Simulation summary

[RPBE-D3(0) on r²SCAN+rVV10 geometries] one O atom on free-standing graphene with a V2 defect (remark: barely checked against measurements): binding energy (at its deepest site, against the free atom, positive if bound) = 6.53 eV, energy relative to ½ O2 (at its deepest site) = -3.64 eV, energy relative to an adatom on the pristine sheet (at its deepest site) = -4.71 eV